DFT results

With r²SCAN, we obtain for Mn2TiGe (Fm-3m) a free-carrier plasma energy without interband screening of 4.16 eV, a lowest plasmon energy of 18.71 eV, an α_s (opaque sample) of 47 %, a visible light transmittance of a 10 nm film of 26 % and a mean interband ε″ (800–2500 nm) of 27. Calculations on intermetallic MnAu4Zn3 (I4/mmm, tetragonal) with r²SCAN yield a volume of 15.8 Å3/atom. Calculations on WNi4Pt (F-43m) with r²SCAN yield a DOS at E_F with SOC of 0.69 per eV per atom and a cohesive energy per atom with spin-orbit coupling (SOC) of 5.27 eV/atom. Calculations on intermetallic Mg2PtGa (P63/mmc, hexagonal) with r²SCAN yield a DOS at E_F with SOC of 0.26 per eV per atom. Calculations on Ca4Au (Fdd2) with r²SCAN yield a mean Ca Bader volume of 31.2 Å^3 and a mean Au Bader volume of 67.3 Å^3. Calculations on Ac4Ni3FeO12 (P-1) with r²SCAN+U yield a Fe-site V_zz of 0.55 ×10²¹ V/m² and a Fe quadrupolar asymmetry parameter η_Q of 0.03. Calculations on intermetallic Zr6Ru5Ir (Immm, orthorhombic) with r²SCAN yield a Drude plasma energy ħΩ_p of 4.31 eV, a Fermi velocity v_F (rms) of 5.49 ×10⁵ m/s, a λ × ρ_0 of 16.2 ×10⁻¹⁶ Ω m², a lowest plasma frequency ω_p of 4.19 eV, a max. plasma freq. of 4.51 eV and a resistivity–mean free path product along the best axis of 14.1 ×10⁻¹⁶ Ω m². With r²SCAN, we obtain for intermetallic Sc2ZrAu4Zn2 (Amm2, orthorhombic) an E_form of -0.65 eV/atom. With r²SCAN, we obtain for perovskite NdRhO3 (Pnma) a hole mass along the b-axis of 1.3 m_e, a hole effective mass along [100] of 2.8 m_e and a hole effective mass along c of 3.1 m_e. Calculations on intermetallic Y4CoAl (C2/c, monoclinic) with r²SCAN yield an Y-4d N(E_F) per eV per Y atom of 0.75, a Co-3d N(E_F) per eV per Co atom of 0.42 and an Al-3p N(E_F) per eV per Al atom of 0.47. Calculations on Na5AcO4 (C2/m) with r²SCAN shifted to the HSE06 gap yield a long-wavelength limit of the optical refractive index n_∞ of 1.75, a high-frequency dielectric constant ε_∞ of 3.08, a refractive index at 589 nm of 1.79, an optical anisotropy Δn in the long-wavelength limit of 0.040, a birefringence at a wavelength of 589 nm of 0.046 and an Abbe number (ν_d) of 26. Calculations on Bi5S8 (F-43m) with r²SCAN+rVV10 yield a K_0 of 36 GPa. Calculations on BaCaPd (Pmma) with r²SCAN+rVV10 yield a free-carrier plasma energy without interband screening of 2.00 eV, a smallest eigenvalue of the unscreened plasma frequency tensor of 1.89 eV, a lowest plasmon energy of 7.36 eV, a −Re(ε)/Im(ε) at a wavelength of 633 nm of 0.36, an α_s (opaque sample) of 44 % and a visible light transmittance of a 10 nm film of 42 %. Calculations on rubidium lanthanum plutonium oxide (Rb2La2PuO6) (C2/m, monoclinic) with r²SCAN+U yield a saturation magnetisation μ_0M_s of 0.20 T. Calculations on intermetallic Zr3Ru2Pd (P4/mmm, tetragonal) with r²SCAN yield a CIELAB lightness of 76, a CIELAB a* (+ red, − green) of 1, a CIELAB b* of 6 and a chroma C* of 6. With r²SCAN, we obtain for C2TeY4 (Cmcm, orthorhombic) a K_0 of 90 GPa. With r²SCAN, we obtain for intermetallic YMgAu2 (Fm-3m, cubic) a volume of 20.5 Å3/atom. Calculations on intermetallic Sr3Ag2Bi4 (C2/m, monoclinic) with r²SCAN+rVV10 yield a Sr-4d N(E_F) per eV per Sr atom of 0.061, an Ag-4d N(E_F) per eV per Ag atom of 0.013, a Bi-6s N(E_F) per eV per Bi atom of 0.007 and a Bi-6p N(E_F) per eV per Bi atom of 0.13. Calculations on TlSrTeI (R3m) with r²SCAN+rVV10 yield a convex hull distance ΔE_hull of 33 meV/atom, an E_coh per atom of 3.41 eV/atom, a mass density of 5.62 g/cm^3 and a formation energy E_f calculated with spin–orbit coupling (SOC) of -1.310 eV/atom. Calculations on the 99Ru Mössbauer spectrum of Sc3Ru3GeSi2 (P-62m) with r²SCAN yield a chemical isomer shift of Ru relative to ruthenium metal of -0.34 mm/s, a Mössbauer quadrupole coupling of ruthenium of 0.72 mm/s, a Ru-site V_zz of 9.34 ×10²¹ V/m² and a Ru quadrupolar asymmetry parameter η_Q of 0.43. Calculations on C16H22O14P4Pr2 (P-1, triclinic) with r²SCAN+rVV10 (remark: 4f levels left out) yield a pressure derivative of the band gap of -49.9 meV/GPa, a theoretical V(dE_g/dV) of 1.62 eV, a theoretical rate of change of the minimum vertical gap with the natural logarithm of volume of 1.58 eV and a hydrostatic bulk modulus of 32.4 GPa. Calculations on intermetallic La2Ir3PdAl4 (P-4m2, tetragonal) with r²SCAN yield a distance between the nearest iridium and aluminum atoms of 2.49 Å, a distance between the nearest palladium and aluminum atoms of 2.49 Å and a distance between the nearest lanthanum and iridium atoms of 3.26 Å. Calculations on sodium neptunium fluoride (NaNp2F8) (P-1, triclinic) with r²SCAN+U yield a Np magnetic moment of 3.06 μ_B. Calculations on Ca3LiN5Si2 (C2/c, monoclinic) with r²SCAN shifted to the HSE06 gap yield a 589 nm refractive index along an indicatrix axis inclined at 9° to a of 2.12, a refractive index n along [010] at λ = 589 nm of 2.20 and a refractive index approximately perpendicular to (001) at a wavelength of 589 nm of 2.20.